(100) alpha-Nb2C surface [Pnma], 5.4 Å film | DFT (PBEsol) | WF 3.45 eV
PdAu2 [I4/mmm], neutral Pd vacancy, 27-atom cell, Au-rich | PET-OMat-S (machine-learned potential) | formation energy E_f 0.62 eV